At the PBEsol level, the (110) surface plane of Ag2RhSr4 (C2/m) (13.2 Å film) shows a surface formation energy of 0.64 J/m2. According to r2SCAN+D3(BJ), the (010) surface plane of CaLa2Zn (Immm) (10.8 Å film) has a surface formation energy of 0.79 J/m2.